Calculated properties

LAK on r2SCAN geometries predicts that an O atom (bonded to 1 Ga and 2 Zn; to 1 In, 1 Ga and 2 Zn without the defect; 2.92 Å from the defect) at an O vacancy (charge +2; the missing O was bonded to 1 In, 1 Ga and 1 Zn; nearest metals Zn at 2.4 Å, Ga at 2.7 Å, In at 2.8 Å, Zn at 3.2 Å and Zn at 3.3 Å) in amorphous In-Ga-Zn oxide (In:Ga:Zn = 5:1:6) (remark: such values missed their lab check; a learned potential made the glass) has a C_Q (e²qQ/h) of ¹⁷O of 3.83 MHz.
ωB97M-V//ωB97X-D3(BJ) predicts that the addition reaction MoO2I2 + Si2H6 → MoO(SiH3O)(SiH3)I2 in the gas phase has a κ_Eckart (highest TS, 100 °C) of 1, a κ_Eckart (highest TS, 200 °C) of 1, a κ_Eckart (highest TS, 300 °C) of 1 and a κ_Eckart (highest TS, 400 °C) of 1.